We ran DFT-r2SCAN on a (102)-oriented Sc2AgAl surface (P4/mmm) and found that its surface energy per unit area is 1.27 J/m2. We ran DFT-r2SCAN on a (010)-oriented Pb16Zn4Ti4Nb7SbO48 surface (Cm) and found that its surface energy per unit area is 0.75 J/m2. We ran r2SCAN+rVV10 on the (101) surface of P4Se4 (P21/c) and found that its surface energy per unit area is 0.20 J/m2. When the (103) surface of ZrNb2 (I4/mmm) is calculated with DFT-r2SCAN, the surface energy per unit area is 1.96 J/m2. We ran DFT-r2SCAN on a (010)-oriented Ca2NiIrO6 surface (P2_1/c) and found that its surface energy per unit area is 1.24 J/m2. We ran DFT-r2SCAN on a (010)-oriented TiV2N surface (C222_1) and found that its surface energy per unit area is 2.61 J/m2. We ran r2SCAN+rVV10 on a (01-12)-oriented Sc8C5 surface (R-3m) and found that its surface energy per unit area is 1.35 J/m2. When a (110)-oriented AgHgSe surface (C2/m) is calculated with DFT-r2SCAN, the surface energy per unit area is 0.22 J/m2.